Computed values

crystal; space group; case; method; remark; result
bare W(110) against amorphous Si3N4 having 4.3 NH2 and 4.3 NH sites per nm²; -; "initial uptake of MoOF4 after the inhibitor acetylacetone (enol) (100 Pa; a full layer wherever it stays), at 10 Pa precursor"; transition-state theory on rev-vdW-DF2//r2SCAN+rVV10 (no better than guessing on published processes); "this method missed its lab check on sticking probabilities; first steps on ideal surfaces, not a film's selectivity; one patch of a glass that a learned potential made; the limits are for a further step that takes 1 s or no time; the slab has a lower form; this approach missed its lab check on selectivity; uptake on W(110) may be too high"; "lower estimate of log10 of the relative uptake rate, W(110) vs. Si3N4, at T = 250 °C -2.2; lower estimate of log10 of the relative uptake rate, W(110) vs. Si3N4, at T = 400 °C -5.6; lower estimate of log10 of the relative uptake rate, W(110) vs. Si3N4, at T = 550 °C -7.6; upper bound on log10 of the uptake-rate ratio, W(110) to Si3N4, at 250 °C -0.1; upper bound on log10 of the uptake-rate ratio, W(110) to Si3N4, at 400 °C -0.6; upper bound on log10 of the uptake-rate ratio, W(110) to Si3N4, at 550 °C -1.2"
Mo; Im-3m; free-standing 1.18 nm thick (111) film, 13 atomic layers, 300 K, current along [10-1]; RPBE on rescaled r2SCAN geometries; not checked against measurements; "ballistic conductance divided by width (G_b/W) 7.77 G₀/nm; ballistic conductance per unit area 0.505 ×10¹⁵ S/m²; (G_bal/A)/(G_bal/A)_bulk 0.433; conductivity ratio σ/σ_bulk assuming equal, constant relaxation times 0.149"
substrate-free Hf0.5Zr0.5O2 film with a thickness of 8 cation layers, cut parallel to the (001) plane of the polar Pca21 crystal; -; polar c axis, alternating Hf/Zr layers, bare surfaces named for the polarization before relaxation; r2SCAN on r2SCAN+rVV10 geometries; not checked against measurements; energy of the parent bulk crystal relative to the bulk monoclinic (P21/c) phase 55.3 meV per cation
the aqueous conversion of [Sn(HO2)2(OH)2(H2O)2] (octahedral, singlet, ligand bound by 2 O, protonated at O ×2) to [Sn(HO2)2(OH)2(H2O)] (trigonal bipyramidal, singlet, ligand bound by 2 O, protonated at O ×2); -; "balanced by liquid water; ligand, in any protonation state: peroxide"; PBE0-D3(BJ)/SMD//B3LYP-D4 with no outer waters; not checked against measurements; standard Gibbs free energy change at 25 °C 10.0 kJ/mol
single Cu-for-Al substitution 2.5 Å under the mixed Al–Sc termination of Al3Sc(111); -; -; r2SCAN+rVV10 on rescaled rev-vdW-DF2 geometries; the same calculation in rev-vdW-DF2 missed its lab check on pure metals; "E_sub (Cu replacing Al, solid Cu and Al as references) 0.56 eV; seg. energy (ref. like site at depth 4.9 Å, negative favors this site) 0.18 eV"
amorphous InGaZnO4 of low density (5.24 g/cm³); -; "In atom (neighbours O at 2.11, 2.12, 2.14, 2.17 and 2.18 Å; nearest metal Zn at 3.02 Å; 3.35 Å from the defect) at interstitial H (charge 0; as H on metal; nearest metals Zn at 1.7 Å, Zn at 2.3 Å, Zn at 2.9 Å, Ga at 3.1 Å and In at 3.4 Å)"; HSE06 on r2SCAN geometries; "a learned potential made the glass; this form is never the stable one in HSE06"; "integrated s spin density within the atom's PAW sphere -0.001 electrons; p contribution to the atom's net spin in its projector augmented-wave (PAW) sphere -0.001 electrons; net spin of d character in the atom's projector augmented-wave sphere 0.000 electrons"
monoclinic hafnium oxide; P2_1/c; Al–N defect pair (AlHf–NO), charge +1, spin 1/2, on the O site with 3 Hf at a mean 2.08 Å, about C1 symmetry, nucleus: O with 3 Hf at 2.06 to 2.11 Å, 2.62 Å from the atom with the most spin; r2SCAN on HSE06 geometries; this charge is never the stable one; "oxygen-17 quadrupole coupling constant (QCC) 0.95 MHz; site spin magnetisation (Voronoi-cell integration) 0.017 electrons"
amorphous Ga-Zn-O with Ga:Zn = 2:1; -; "Zn atom (bonded to 4 O; 3.40 Å from the defect) at interstitial H (charge -1; as a hydroxyl; nearest metals Ga at 2.5 Å, Ga at 2.5 Å, Zn at 2.9 Å, Ga at 3.0 Å and Ga at 3.2 Å)"; HSE06 on r2SCAN geometries; "such values missed their lab check; a learned potential made the glass; metals trap two of the electrons, and in HSE06 such forms are almost never as stable as charge +1; includes a lasting rearrangement of the glass"; ⁶⁷Zn quadrupolar coupling constant C_Q 26.7 MHz
fcc Ir(111) with one adsorbed O atom per cell; -; 102 Å² surface cell; r2SCAN + Boltzmann transport; this method missed its lab check; "degree of diffuse electron scattering, 1 - p (0 when purely specular) 0.705; thickness-normalised excess resistivity Δρ·d for one surface of a thick film 4.13 μΩ cm nm; cross section for diffuse scattering per defect 20.4 Å²; resistivity-thickness product increment from surface defects, per unit areal density (1 nm⁻²), referenced to the clean surface 1.20 μΩ cm nm"
gaseous RuCl2(OH); -; name: dichloro(hydroxo)ruthenium; r2SCAN-D4//ωB97X-D3(BJ); "not checked against measurements; a ground state's spin is unsure"; "vertical IP 9.16 eV; adiabatic ionisation potential (AIP) 8.85 eV; E(neutral) − E(anion) with both at the neutral equilibrium geometry 2.25 eV; EA (adiabatic) 2.68 eV"
the 180° domain wall on (100) in polar orthorhombic (Pca21) Hf0.75Ce0.25O2; -; with the tetragonal pattern kept and the polar layers shifted by half a cell, cations ordered with one Ce in each 12-atom cell; r2SCAN+rVV10; "not checked against measurements; the cell's two walls may interact"; "domain-wall energy 281.2 mJ/m²; E_m of the whole wall for one step, with O retained in its cation tetrahedron 48.4 mJ/m²; zero-barrier field for whole-wall motion (T = 0 K, oxygen remaining in its tetrahedral cation cage) 3.3 MV/cm"
an extra Mo atom in amorphous SiO2; -; charge +2, mean over cells' lowest sites; r2SCAN meta-GGA; "this method missed its lab check; a learned potential made the glass"; d_NN of Mo 2.10 Å
a-In–Ga–Zn–O with cation ratio In:Ga:Zn = 3:1:2; -; "O atom (bonded to 1 In, 1 Ga and 1 Zn; to 1 In, 1 Ga and 2 Zn without the defect; 3.50 Å from the defect) at interstitial H (charge -1; as a hydroxyl; nearest metals Zn at 2.5 Å, Ga at 2.9 Å, In at 2.9 Å, Ga at 2.9 Å and In at 3.0 Å)"; r2SCAN meta-GGA; "not checked against measurements; a learned potential made the glass; it may ionize in a larger cell; metals trap two of the electrons, and in HSE06 such forms are almost never as stable as charge +1; without the cell's charged background, about 0.2 eV higher per unit of positive charge; with the core hole its sign may differ"; "initial-state contribution to the O 1s binding energy shift from the average over O atoms in the defect-free film 0.12 eV; O 1s BE shift (initial state only, same atom, defective minus pristine) 0.34 eV"
amorphous Al2O3 with 7.2 OH/nm²; -; reaction O-H* + MoOCl4 → O-MoOCl3* + HCl, supercell area of 1.11 nm²; r2SCAN+rVV10; "this method missed its lab check on barriers; one patch of a glass that a learned potential made; other bonds change too; the slab has a lower form"; ΔE_TS (vs. separated reactants) -1.27 eV
aqueous conversion of [In(NO3)2(H2O)4]⁺ (octahedral, singlet, ligand bound by 2 O) to [In(NO3)2(H2O)4]⁺ (pentagonal bipyramidal, singlet, ligand bound by 3 O); -; ligand, in any protonation state: nitrate; ωB97M-V/SMD//B3LYP-D4 with no outer waters; not checked against measurements; standard Gibbs free energy change at 25 °C -9.9 kJ/mol
amorphous Si3N4 with 4.3 NH2 and 4.3 NH per nm²; -; "Mo(CO)6 adsorbed on a full inhibitor layer of butyltrihydroxysilane (bound by Si(nBu)(OH)3 + NH2* → SiC4H11O3* + NH3; 3.4 per nm²), 1.16 nm² cell, gas at 10 Pa"; transition-state theory on HSE06-D3(BJ)//r2SCAN+rVV10; "not checked against measurements; one patch of a glass that a learned potential made; the slab has a lower form; with estimated vibrations"; log10(θ) at adsorption-desorption equilibrium for the intact molecule, 250 °C, reactions ignored -8.2
H-terminated Si(001)-(2×1); -; gain peak (mostly the symmetric B-H stretch of BH2 bonded to two Ge) in the infrared difference spectrum (after less before, reacting groups only, field normal to the surface, 20 cm-1 line width) of the step BH3(g) + H* → BH2* + H2(g) (at a surface Ge atom next to Ge), simulation cell of 2.4 nm²; r2SCAN+rVV10; the product may have lower forms; harmonic frequency ω 2500 cm^-1
Pca2₁ HfO2 with 6.25% Al on cation sites and compensating vacancies on 1.56% of O sites, dopants filling adjacent cation planes perpendicular to the b axis in turn; -; zero external stress, Hf30Al2O63 periodic cell, one domain, index 1 for the long axis and 3 for the polar axis, pointing along P relative to fluorite; r2SCAN+rVV10; not checked against measurements; "stiffness coefficient C44 86 GPa; stiffness coefficient C55 73 GPa; stiffness coefficient C66 116 GPa"
H_i in a-In-Ga-O (In:Ga = 1:1); -; -; DD-PBE0; "a learned potential made the glass; not checked against measurements; only 9 of 32 sites gave a value; in r2SCAN it would probably ionise first at some sites; a larger cell would probably lower r2SCAN's barrier at some sites"; std. dev. over sites of the lowest single-hop barrier, H from metal to hydroxyl, charge -1 0.43 eV
RhF6 + AlI3 → RhF5 + AlFI3 reaction with all species adsorbed on Al/Rh-terminated RhAl(110); -; -; RPBE//rev-vdW-DF2; "no saddle, as the path falls straight to the products; further bonds break past the saddle; the top lies below the separated reactants or products"; barrier along the proposed path, relative to the separately adsorbed reactants -1.48 eV
AlN(10-10) slab with each top Al terminated by a single NH2 and each top N by a single H; -; "N atom (in AlClH2N; bonded to 2 H and Al; accepting 2 H bonds from N, donating an H bond to N) of the adsorbed product of the step N-AlMeCl* + NH3 → N-AlCl(NH2)* + CH4 (earlier: AlMe2Cl monomer binds at N-H and loses Me as CH4), surface concentration Γ = 1.08 nm⁻²"; r2SCAN on r2SCAN+rVV10 geometries; the product may have lower forms; "ground-state QTAIM charge of N -1.63 e; final-state partial charge on N from Bader analysis, including the charge of the core hole -1.41 e; change in adsorbate Bader electron population from the ground state to the core-hole state (overestimates electron transfer) 0.20"
YRhGa; Pnma; geometry optimized at the r²SCAN level, axis convention b < a < c; LAK + Boltzmann transport with a constant relaxation time; "the same calculation in r2SCAN missed its lab check on Hall coefficients for a constant mean free path; so anisotropic that a polycrystal's value can lie far from the mean"; "ordinary R_H (B ∥ a, B → 0, 295 K) 4.94 ×10⁻¹⁰ m³/C; ordinary R_H at 295 K (H ∥ b, low-field limit, negative if electron-like) -9.32 ×10⁻¹⁰ m³/C; R_H (ordinary, B → 0, B ∥ c, T = 295 K, negative if electron-like) 3.46 ×10⁻¹⁰ m³/C; directionally averaged low-field Hall coefficient R_0 at T = 295 K -0.308 ×10⁻¹⁰ m³/C"
reaction Ru(tmm)(CO)3* + O* → Ru(tmm)(CO)2* + CO2* on Ru(0001) precovered with 5.0 O per nm²; -; 1.59 nm² cell, tmm: trimethylenemethane; harmonic transition-state theory on r2SCAN+rVV10//rev-vdW-DF2; "the same calculation in rev-vdW-DF2 missed its lab check on clean surfaces' barriers; may be too fast, as any rise to the separated fragments isn't counted"; "log10 of the forward rate constant in s⁻¹ at 200 °C, per site at unit coverages -3.5; log10 of the forward rate constant in s⁻¹ at 300 °C, per site at unit coverages -0.7; log10 of the forward rate constant in s⁻¹ at 400 °C, per site at unit coverages 1.3"
amorphous SiN:H containing 20 at.% hydrogen (modeled as Si44N62H26); -; reaction Si-H + HF → Si-F + H2 of one molecule with one Si-H bond, one representative 1.49 Å bond, attacked Si coordinated by 1 H and 3 N, leaving H by 1 Si; r2SCAN+rVV10; "not checked against measurements; the glass is a bond-switching model"; pre-reactive complex energy relative to the separated reactants (free molecule and empty glass) -0.54 eV